The N_O defect (2-fold site) in InCu₂LaO₄ [C2/m, monoclinic] (+2% biaxial strain in the (001) plane (indexed on the ordered cell), 6.25% N doping) was studied in DFT-PBE, where its total spin moment per cell equals 1 μ_B and its largest atomic spin magnetic moment equals 0.316 μ_B.
Sb substituting for Se (next to 3 Al) in InAlSeTe [P3m1] (12.5% Sb) was studied in rev-vdW-DF2 (remark: doubtful), where its total spin moment per cell equals 0.311 μ_B and its largest atomic spin magnetic moment equals 0.027 μ_B.
Within r2SCAN+D3(BJ), a neutral Ge vacancy (site 4 of 5) in SiGe5N8 [Pm] (42-atom cell) is found to have a total spin moment per cell of 4 μ_B and a largest atomic spin magnetic moment of 0.666 μ_B.
Within DFT-r2SCAN, a neutral Ba vacancy in tetragonal BaTiO3 [P4mm] (30-atom cell) (remark: doubtful) is found to have a total spin moment per cell of 2 μ_B.
The Hᵢ[0] defect in Zn₂CdMg₃O₆ [P3m1, trigonal] (simulation box of 36 atoms) was studied in DFT-PBE (remark: doubtful), where its total spin moment per cell equals 0.113 μ_B and its largest atomic spin magnetic moment equals 0.010 μ_B.
Within DFT-PBEsol, the C_N defect (site 6 of 8) in ordered Ga₀.₃₇₅Al₀.₆₂₅N [P3m1, trigonal] (doped with 4.17% carbon) is found to have a total spin moment per cell of 1 μ_B and a largest atomic spin magnetic moment of 0.265 μ_B.
The Hᵢ[0] defect in ordered YTa₀.₅Nb₀.₅O₄ [C2, monoclinic] (simulation box of 24 atoms) was studied in DFT (LDA), where its total spin moment per cell equals 1 μ_B and its largest atomic spin magnetic moment equals 0.644 μ_B.
As substituting for Te in a sheet of MoTe2 (12.5% As) was studied in DFT-r2SCAN, where its total spin moment per cell equals 1 μ_B and its largest atomic spin magnetic moment equals 0.251 μ_B.
Within PBE+D3(BJ), the S_Cl defect (site 4 of 4) in ordered Hf₀.₅Zr₀.₅Cl₄ [P1, triclinic] (1 in every 24 substituted) is found to have a total spin moment per cell of 1.002 μ_B and a largest atomic spin magnetic moment of 0.472 μ_B.
N substituting for O (4-fold site) in Ba2SrSn3O9 [P-3m1] (1 in 18) was studied in BLYP, where its total spin moment per cell equals 1.032 μ_B and its largest atomic spin magnetic moment equals 0.714 μ_B.
Within DFT-PBE, N substituting for O (site 5 of 6) in Mg2CdZn3O6 [P3m1] (1 in 18) is found to have a total spin moment per cell of 1 μ_B and a largest atomic spin magnetic moment of 0.466 μ_B.
Within DFT-r2SCAN, the Liᵢ[0] defect in Sn₂KCl₅ [Fmmm, orthorhombic] (simulation box of 32 atoms) is found to have a total spin moment per cell of 1 μ_B and a largest atomic spin magnetic moment of 0.124 μ_B.
Within DFT-r2SCAN, the V_As[0] defect in ordered In₀.₅Al₀.₅As₀.₅P₀.₅ [Pmm2, orthorhombic] (simulation box of 32 atoms) (remark: doubtful) is found to have a total spin moment per cell of 1 μ_B.
Within DFT-PBE, a neutral Nb vacancy (site 1 of 2) in CaZrNb2O8 [C2] (24-atom cell) is found to have a total spin moment per cell of 5 μ_B.
The V_Ba[0] defect in Ti₃SrBa₂O₉ [Pmm2, orthorhombic] (simulation box of 30 atoms) was studied in DFT (LDA) (remark: doubtful: the moment doesn't fit the electron count, so bands are partly filled on this k-mesh), where its total spin moment per cell equals 0.501 μ_B and its largest atomic spin magnetic moment equals 0.095 μ_B.
C substituting for N (site 2 of 6) in AlB5N6 [Cm] (1 in 18) was studied in rVV10 (remark: doubtful), where its total spin moment per cell equals 0.333 μ_B and its largest atomic spin magnetic moment equals 0.086 μ_B.
Within HSE03, the v_S[0] defect (next to 2 Nb and 1 Sn) in VNbSnS₆ [Cm, monoclinic] (simulation box of 27 atoms) is found to have a total spin moment per cell of 5.948 μ_B and a largest atomic spin magnetic moment of 1.536 μ_B.
Within DFT (LDA), the I_S defect (site 1 of 2) in Cd₃SSeTe [P3m1, trigonal] (doped with 25% iodine) (remark: doubtful) is found to have a total spin moment per cell of 0.000 μ_B and a largest atomic spin magnetic moment of 0.000 μ_B.
Within HSE03, a neutral Ge vacancy (site 6 of 6) in SnSiGe2 [P3m1] (36-atom cell) (remark: doubtful) is found to have a total spin moment per cell of 0.493 μ_B and a largest atomic spin magnetic moment of 0.136 μ_B.
Within DFT-PBEsol, the Sn_S[0] defect in a sheet of SnS₂ (simulation box of 36 atoms) is found to have a total spin moment per cell of 2 μ_B and a largest atomic spin magnetic moment of 0.229 μ_B.
The V_Cd[0] defect (site 3 of 4) in ordered Cd₀.₅Zn₀.₅S [P3m1, trigonal] (simulation box of 48 atoms) was studied in DFT (LDA) (remark: doubtful: the moment doesn't fit the electron count, so bands are partly filled on this k-mesh), where its total spin moment per cell equals 1.54 μ_B and its largest atomic spin magnetic moment equals 0.344 μ_B.
P substituting for O (next to 3 Cd and 1 Sn) in inverse spinel Cd2SnO4 [Imma] (1 in 16) was studied in DFT-r2SCAN (remark: doubtful), where its total spin moment per cell equals 0.223 μ_B and its largest atomic spin magnetic moment equals 0.071 μ_B.
Within TPSS, the Cd_Na defect in nitratine (NaNO₃) [R3̄c, rhombohedral] (1 in every 8 substituted) is found to have a total spin moment per cell of 0.997 μ_B and a largest atomic spin magnetic moment of 0.071 μ_B.
The Cl_S defect in rock-salt SrS (1 in every 16 substituted) was studied in DFT-PBE (remark: doubtful), where its total spin moment per cell equals 0.180 μ_B and its largest atomic spin magnetic moment equals 0.005 μ_B.
N substituting for O in cubic SrZrO3 [Pm-3m] (16.7% N) was studied in WC, where its total spin moment per cell equals 1 μ_B and its largest atomic spin magnetic moment equals 0.549 μ_B.
Within DFT-PBE, the In_Ti defect in ordered BaZr₀.₅Ti₀.₅O₃ [Pmm2, orthorhombic] (1 in every 4 substituted) (remark: doubtful: the moment doesn't fit the electron count, so bands are partly filled on this k-mesh) is found to have a total spin moment per cell of 0.885 μ_B and a largest atomic spin magnetic moment of 0.101 μ_B.
Within DFT-PBE, the V_La[0] defect in BeLaSbO [P4/nmm, tetragonal] (simulation box of 32 atoms) (remark: doubtful) is found to have a total spin moment per cell of 0.334 μ_B and a largest atomic spin magnetic moment of 0.016 μ_B.
The Hᵢ[0] defect in VNbTi₂O₈ [P1, triclinic] (simulation box of 36 atoms) was studied in DFT (LDA) (remark: doubtful: the moment doesn't fit the electron count, so bands are partly filled on this k-mesh), where its total spin moment per cell equals 6.842 μ_B and its largest atomic spin magnetic moment equals 1.284 μ_B.
The Al_Ge defect (site 1 of 3) in ordered Ge₁.₅Si₁.₅N₄ [Cc, monoclinic] (1 in every 6 substituted) was studied in DFT-PBE (remark: doubtful), where its total spin moment per cell equals 0.500 μ_B and its largest atomic spin magnetic moment equals 0.073 μ_B.
The Sn_Al defect (site 2 of 3) in ordered Al₁.₅Ga₀.₅O₃ [R3, rhombohedral] (doped with 8.33% tin) was studied in DFT-r2SCAN, where its total spin moment per cell equals 1 μ_B and its largest atomic spin magnetic moment equals 0.347 μ_B.
Within DFT-PBE, the N_O defect (next to 3 Mg and 2 Zn) in ordered Mg₀.₅Zn₀.₅O [P6̄m2, hexagonal] (1 in every 16 substituted) is found to have a total spin moment per cell of 1 μ_B and a largest atomic spin magnetic moment of 0.368 μ_B.
The As_Se defect (2-fold site) in LiPSe₂ [Cc, monoclinic] (+2.4% biaxial strain in the (100) plane (indexed on the ordered cell), 1 in 16) was studied in DFT-PBE, where its total spin moment per cell equals 0.999 μ_B and its largest atomic spin magnetic moment equals 0.184 μ_B.